Calculated properties

Formula	Space group	Case	Method	Direction-averaged surface stress (tensile positive) [N/m]
SrGa2As2 (2 1 0)	P2/m	outermost layer Ga, subsurface 2 Ga	r²SCAN	0.3
TlSbTe2 (10-14)	R-3m	outermost layer Te, subsurface TlSb	r2SCAN+rVV10	-0.1
GaTaO4 (1 0 0)	C2/m	outermost layer O, subsurface Ga, O and O	r²SCAN	1.3
La2AgP2O	C2/m	(40-3) surface, ending in P over O	r²SCAN	1.1
θ-Ni2Si	P63/mmc	(11-20) surface, ending in Ni2Si over Ni2Si	r²SCAN	5.1
SrCo2(PO4)2	P-1	(001) surface, ending in Sr over O	r2SCAN+U	-0.1
LaIrIn2 (0 1 0)	Cmcm	outermost layer La, subsurface 2 In	r²SCAN	1.6
V4MoSb4	I4/m	(110) surface, ending in Sb over V	r²SCAN	0.3